Simulation summary

DFT-PBEsol run on GeSi7 in P-43m, P substituting for Si (P(Si)) (next to 1 Ge and 3 Si), substitution level 1/28 finished: lattice constant a = 5.454 Å, mean distance from the doped site to its 4 nearest neighbours = 2.353 Å, change in volume per atom = -0.778 %
MACE-MPA-0 (machine-learned potential) run on C5Si4Sn in P3m1, neutral Si monovacancy (V(Si)) (site 1 of 4), supercell size: 30 atoms, reference: pure elements finished: defect formation energy = 5.4 eV
PBE+D3(BJ) run on β-ClCu, (11-20)-oriented surface, 7.4 Å thick film (remark: doubtful: it includes the strain energy of another functional's geometry) finished: surface energy = 0.2 J/m2
DFT (LDA) run on tetragonal OSn, nanosheet, 5 layers thick finished: ionization energy = 4.5 eV; vs measured: OSn (P4/nmm): ionisation energy 4.65 eV (film, p-type, measured in air, photoelectron spectroscopy in air)
DFT (LDA) run on MoSeTe in Pm finished: density of states within about 0.4 eV of the Fermi level = 0.358 states/eV per atom
PBE+D3(BJ) run on Br5IMg2Pb in Pm finished: density = 4.744 g/cm³, mean distance to the nearest neighbour = 2.822 Å, lattice constant a = 6.936 Å, lattice constant b = 4.025 Å, lattice constant c = 19.75 Å, β of the conventional cell = 96.69 °
PET-OMat-S (machine-learned potential) run on HfS4Ti in Pc finished: volume = 19 Å³/atom
MS2 run on S5Se3W4 in P3m1, Cl substituting for S (Cl(S)) (site 4 of 5), substitution level 1/15 (remark: doubtful) finished: net spin moment of the cell = 0.343 μB, largest spin moment on one atom = 0.069 μB
DFT (LDA) run on In3GaO6 in R3, neutral Ga-on-In antisite (site 1 of 3), 40-atom cell, from the pure elements (remark: doubtful: it includes the strain energy of another functional's geometry) finished: defect formation energy = -0.3 eV
DFT-PBE run on CGe2Pb in P-6m2, (11-20)-oriented surface, 9.8 Å thick film finished: work function = 3.9 eV
DFT-PBEsol run on PtPdGeSi in Pmn21, (100) surface, 5.4 Å film finished: work function = 4.7 eV
r²SCAN+D4 run on AsGa3Sb2 in I-4m2, (100)-oriented surface, 4.2 Å thick film finished: electron affinity = 4.0 eV